{"compound": "rhombohedral Mn-Fe-Al compound Mn₂Fe₅Al", "space_group": "R3̄m", "system": "(101̄1) slab", "method": "DFT-r2SCAN", "surface energy γ [J/m^2]": 2.08}
{"compound": "cubic Sr₃InO (strontium indium oxide)", "space_group": "Pm3̄m", "system": "(211) slab", "method": "DFT-r2SCAN", "surface energy γ [J/m^2]": 0.68}